Simulation summary

DFT-HSE06 run on La2NiAl4Ge2 (I4/mmm), (100) surface, 4.2 Å film finished: work function φ = 3.7 eV
PET-OMAD-S (machine-learned potential) run on YGa3 (Pm-3m), (111) surface, 12.2 Å film finished: surface energy σ = 1.0 J/m2
DFT (LDA) run on Pb3SeTe2 (001) surface (No. 71), 20.1 Å thick layer finished: CBM depth below vacuum = 4.7 eV
DFT-r2SCAN run on CrSeI (Pmmn), sheet, 1 layer finished: magnetization M = 1.0 μB/atom
DFT-PBEsol run on Co7Ni2 (No. 162) finished: lowest ω_opt(Γ) (< 0 if imaginary) = 132.7 cm⁻¹
DFT-r2SCAN run on HfN (10-10) surface (No. 194), 13.5 Å thick layer finished: density of states within about 0.2 eV of the Fermi energy = 0.316 states/eV per atom
DFT-r2SCAN run on SrNiAl2 (11-20) surface (No. 166), 6.3 Å thick layer finished: surface energy σ = 1.1 J/m2
HISS run on MgAl2GeO6 (001) surface (No. 15), 10.0 Å thick layer finished: CBM depth below vacuum = 3.5 eV
DFT-HSE06 run on Sc2HfIn3 (P4/mmm), neutral Sc vacancy, 24-atom cell, from the pure elements (remark: doubtful: it includes the strain energy of another functional's geometry) finished: defect formation energy = 1.1 eV
PET-OMat-S (machine-learned potential) run on Sr4AuN2I (No. 166), substitutional Te on the I site (Te_{I}), site fraction 1/4 finished: ΔE_sub = 1.2 eV
MACE-MPA-0 (machine-learned potential) run on ScAl3Se4Te2 (C2) (remark: doubtful: the cell and its end members may not have kept one structure) finished: formation energy referenced to the Immm phases of Sc2Se2Te and Al2Se2Te = 12.28 meV atom⁻¹
DFT (LDA) run on L10 NiPt, substitutional Pd on the Ni site (Pd_{Ni}), site fraction 1/16 finished: density of states within about 0.4 eV of the Fermi energy = 1.732 states/eV per atom, spin polarization around the Fermi energy = -15.82 %, total magnetization of the cell = 8.615 μB, highest spin moment of any atom = 0.426 μB
DFT-r2SCAN run on ScPd6Bi (No. 123) finished: V/N = 16 Å³ per atom
DFT (LDA) run on Ag2CuAl2 (10-11) surface (No. 166), 7.4 Å thick layer finished: density of states within about 0.2 eV of the Fermi energy = 0.355 states/eV per atom
DFT-PBEsol run on Hf2NbGe (No. 123) (remark: without LO-TO splitting) finished: highest optical phonon frequency at Γ = 196 cm⁻¹
DFT-HSE06 run on Ca2SiTe3Se (No. 38) (remark: doubtful: it includes the strain energy of another functional's geometry) finished: formation energy referenced to the Cmmm phases of Ca2SiSe4 and Ca2SiTe4 = 35.68 meV atom⁻¹